- hexagonal Sc3AlN2 (P63/mmc, No. 194), O atom occupying a N lattice site, substitution level 1/16: r2SCAN+rVV10 (remark: doubtful: it includes the strain energy of another functional's geometry) energy of substitution -2.4 eV
- ullmannite-type IrSbSe, Ru atom occupying an Ir lattice site, substitution level 1/8: DFT (r2SCAN) energy of substitution 1.1 eV
- monoclinic Cd2HgZn3Se6 (Cm, No. 8), Bi atom occupying a Se lattice site (next to 1 Cd, 2 Hg and 1 Zn), substitution level 1/18: DFT (r2SCAN) energy of substitution 2.4 eV
- trigonal In4Ga2AsSb5 (P3m1, No. 156), Pb atom occupying an In lattice site (site 2 of 4), substitution level 1/12: hybrid DFT (HSE06) (remark: doubtful: it includes the strain energy of another functional's geometry) energy of substitution 1.1 eV
- trigonal NbMo2SiC4 (P3m1, No. 156), As atom occupying a C lattice site (next to 3 Nb and 1 Si), substitution level 1/16: PET-OMAD-S (machine-learned potential) energy of substitution 0.4 eV
- paratellurite (TeO2), H atom occupying an O lattice site, substitution level 1/16: optPBE-vdW (remark: doubtful: it includes the strain energy of another functional's geometry) energy of substitution 3.5 eV
- monoclinic SrWO4 (C2/c, No. 15), Ti atom occupying a W lattice site, substitution level 1/4: r2SCAN+D3(BJ) (remark: doubtful: it includes the strain energy of another functional's geometry) energy of substitution 3.1 eV
- rhombohedral CuF3 (R-3c, No. 167), Au atom occupying a Cu lattice site, substitution level 1/8: DFT-PBEsol energy of substitution 1.1 eV
- rhombohedral K3Na3Nb8P5O35 (R32, No. 155), F atom occupying an O lattice site (site 6 of 7), substitution level 1/35: TM (remark: doubtful: it includes the strain energy of another functional's geometry) energy of substitution 0.8 eV
- monoclinic Sn3Si5 (Pm, No. 6), Al atom occupying a Sn lattice site (site 1 of 3), substitution level 1/12: MACE-MPA-0 (machine-learned potential) energy of substitution 0.1 eV
- hexagonal Sc3C2Sb (P63/mmc, No. 194), Hf atom occupying a Sc lattice site (3-fold site), substitution level 1/18: DFT-PBEsol (remark: doubtful: the cells may differ in a second way, such as a distortion that only some of them made, so their differences needn't come from the stated change) energy of substitution -1.1 eV
- rhombohedral LiLa2FeO6 (R-3, No. 148), Au atom occupying a Fe lattice site, substitution level 1/4: DFT (r2SCAN) (remark: not the ground state; doubtful) energy of substitution 5.0 eV